{"formula": "RbPbVCl6", "sg": "P312", "xc": "r2SCAN+U+rVV10", "site moments (V) [μB]": 1.76}
{"formula": "Mn2CoSn3", "sg": "Cmmm", "xc": "r²SCAN", "log moment slope with log volume": 1.10, "hydrostatic bulk modulus [GPa]": 60.2}
{"formula": "Na2Cr2VTe6", "sg": "C2/m", "xc": "HSE", "calculated band gap [eV]": 0.00}
{"formula": "Hf3S4", "sg": "Cmmm", "xc": "r²SCAN", "unscreened plasma energy of free electrons [eV]": 5.56, "least unscreened plasma energy over polarisations [eV]": 5.06, "plasmonic quality −ε1/ε2 at 633 nm": 1.4, "sunlight absorbed by an opaque piece [%]": 34, "daylight through a 10 nm film [%]": 56, "mean interband ε2 from 800 to 2500 nm": 19}
{"formula": "NaSO2", "sg": "P2/c", "xc": "r2SCAN + SOC", "valence spin splitting [meV]": 0.00, "valence spin splitting coefficient α [eV Å]": 0.00, "conduction spin splitting [meV]": 0.00, "conduction spin splitting coefficient α [eV Å]": 0.00}
{"formula": "BaCuSb", "sg": "I4_1md", "xc": "r2SCAN+rVV10", "nearest neighbours (Cu–Sb) [Å]": 2.65, "nearest neighbours (Ba–Cu) [Å]": 3.48}
{"formula": "Sr2CaAg6", "sg": "P6/mmm", "xc": "r²SCAN", "states at the Fermi level per eV per atom of its element (Sr 4d)": 0.45, "states at the Fermi level per eV per atom of its element (Ca 3d)": 0.34, "states at the Fermi level per eV per atom of its element (Ag 4d)": 0.026}
{"formula": "MgTe", "sg": "R-3m", "xc": "r2SCAN+rVV10 shifted to the HSE06 gap", "refractive index at 589 nm (across c)": 2.32, "refractive index at 589 nm (along c)": 2.28}
{"formula": "BaIn2Sn", "sg": "P2_1/m", "xc": "r²SCAN", "interband ε2 (0.5 eV)": 37, "interband ε2 (0.75 eV)": 31, "interband ε2 (1 eV)": 28, "interband ε2 (1.25 eV)": 23, "interband ε2 (1.5 eV)": 21, "interband ε2 (2 eV)": 23}
{"formula": "Cs3RbCd2H8", "sg": "P-3m1", "xc": "r²SCAN", "energy of formation [eV per atom]": -0.23}
{"formula": "NaAlAs2O7", "sg": "P2_1/c", "xc": "r²SCAN", "bulk over shear modulus": 1.85, "longitudinal sound speed [km/s]": 6.32, "transverse sound speed [km/s]": 3.54, "mean sound speed [km/s]": 3.94, "Debye temperature [K]": 518, "minimum lattice thermal conductivity [W/(m K)]": 1.5}
{"formula": "La2Ir2Zn", "sg": "C2/c", "xc": "r²SCAN", "colour CIELAB (L*)": 75, "colour CIELAB (a*)": 3, "colour CIELAB (b*)": -1, "colour CIELAB (C*)": 3}
{"formula": "Ti6RhPt5", "sg": "C2/m", "xc": "r²SCAN", "log moment slope with log volume": 0.84, "hydrostatic bulk modulus [GPa]": 208}
{"formula": "Fr2NaSbCl6", "sg": "Fm-3m", "xc": "r2SCAN+rVV10", "mean Bader charge (Fr) [e]": 0.89, "mean Bader charge (Na) [e]": 0.88, "mean Bader charge (Sb) [e]": 1.72, "mean Bader charge (Cl) [e]": -0.73}
{"formula": "BaPd4In4", "sg": "I4/m", "xc": "r²SCAN", "volume [Å³ per atom]": 24.1}
{"formula": "Ac2SiBr2", "sg": "P-3m1", "xc": "r2SCAN+rVV10", "mean Bader charge (Ac) [e]": 1.85, "mean Bader charge (Si) [e]": -2.12, "mean Bader charge (Br) [e]": -0.79}